Formula  Case  Functional  Remark  Binding energy to the surface (negative if bound) [eV]
SiH2(NHtBu)2 adsorbed on fluorinated β-Ga2O3(010), with 2.9 terminal F and 8.7 bridging F per nm²  coverage 0.49 per nm², intact  HSE06-D3//r2SCAN+rVV10  not checked against measurements; the surface is metastable, as it has a lower form; at best metastable, as a reacted form is lower in r2SCAN+rVV10; a bond of the surface opens  -2.31